DFT results

NbTaTiC3 [#107], neutral V_{Ta}, 30-atom cell, from the pure elements by DFT (LDA) -> formation energy 6.18 eV